[r²SCAN ΔSCF on r²SCAN+rVV10 geometries] bare monoclinic-phase HfO2 (001) substrate, F atom (bonded to N, and to Hf of the surface) of intact adsorbed NF3, surface coverage 0.95 nm⁻² (remark: not checked against measurements; the surface is metastable, as it has a lower form; at best metastable, as a reacted form is lower): F 1s CLS in the initial-state approximation, relative to F bonded to N in isolated NF3 molecules = 0.86 eV
[r²SCAN ΔSCF] hexagonal La2O3, substitutional F impurity at the O site paired with a substitutional N impurity at the O site, charge -2, on the O site with 6 La at 2.73 Å and the O site with 4 La at 2.37 to 2.45 Å, atom: F with 6 La at 2.70 to 2.98 Å, 5 O at 2.96 to 3.10 Å and 1 N at 3.11 Å, part of the defect (remark: such values missed their lab check, which had only other elements): initial-state contribution to the F 1s core-level shift relative to substitutional F on the O site in charge state +1 = -0.42 eV
[r²SCAN ΔSCF on r²SCAN+rVV10 geometries] a-Si3N4 surface at coverages of 4.3 nm⁻² for NH2 and 4.3 nm⁻² for NH, F atom (in a molecule with no bond to the surface; bonded to C; one of 6 alike) of intact adsorbed hexafluoroacetylacetone (enol), surface coverage 0.86 nm⁻² (remark: not checked against measurements; one small patch, and a learned potential made the glass; the surface is metastable, as it has a lower form; at best metastable, as a reacted form is lower): initial-state part of the F 1s shift (relative to F bonded to C in gaseous Hhfac, a mean over 6 such atoms) = -0.49 eV